DFT results

crystal	space group	experiment	functional	result
Ni3As2	Cmcm	Ni3As2 (tetragonal): density = 7.86 g/cm³ (273 K)	r2SCAN+rVV10	density 8.37 g/cm³; cohesive energy 4.46 eV/atom; states at Fermi level 0.493 per eV per atom
Co2NiZnGa2	P-3m1	-	r2SCAN	density 8.97 g/cm³; energy above competing phases 18 meV/atom; cohesive energy 3.75 eV/atom; states at Fermi level 0.29 per eV per atom
MoO	P-1	-	r2SCAN	density 7.72 g/cm³; energy above competing phases 65 meV/atom; cohesive energy 5.75 eV/atom; states at Fermi level 0.28 per eV per atom
GaHf2O4	Pm	-	r2SCAN	density 8.57 g/cm³; energy above competing phases 93 meV/atom; cohesive energy 7.01 eV/atom; states at Fermi level 0.06 per eV per atom